DFT-r2SCAN predicts that Ga3In3Mg4 (I-43d) has an In 5s projected DOS at the Fermi level (states/eV per In atom) of 0.13, an In 5p projected DOS at the Fermi level (states/eV per In atom) of 0.28, a Ga 4s projected DOS at the Fermi level (states/eV per Ga atom) of 0.12 and a Ga 4p projected DOS at the Fermi level (states/eV per Ga atom) of 0.27.
DFT-r2SCAN predicts that Ga3RhRu2 (P4/mmm) has a Ru 4d projected DOS at the Fermi level (states/eV per Ru atom) of 1.35, a Rh 4d projected DOS at the Fermi level (states/eV per Rh atom) of 0.41, a Ga 4s projected DOS at the Fermi level (states/eV per Ga atom) of 0.016 and a Ga 4p projected DOS at the Fermi level (states/eV per Ga atom) of 0.11.
DFT-r2SCAN gives Fe5Ta4Ti (P4/mmm) a Ti 3d projected DOS at the Fermi level (states/eV per Ti atom) of 0.40, a Ta 5d projected DOS at the Fermi level (states/eV per Ta atom) of 0.60 and a Fe 3d projected DOS at the Fermi level (states/eV per Fe atom) of 0.46.
DFT-r2SCAN predicts that GeLaRh2Si (I4mm) has a La 5d projected DOS at the Fermi level (states/eV per La atom) of 0.72, a La 4f projected DOS at the Fermi level (states/eV per La atom) of 0.080, a Rh 4d projected DOS at the Fermi level (states/eV per Rh atom) of 0.45, a Ge 4s projected DOS at the Fermi level (states/eV per Ge atom) of 0.023, a Ge 4p projected DOS at the Fermi level (states/eV per Ge atom) of 0.32 and a Si 3p projected DOS at the Fermi level (states/eV per Si atom) of 0.22.